Calculated properties

compound	symmetry	case	theory	computed band gap [eV]
Sr2Ag2Ga	C2/c	(1 0 0) surface, film 20.0 angstroms in thickness	HISS	0.00
CsKLu2P2O	I4mm	-	DFT-HSE06	0.97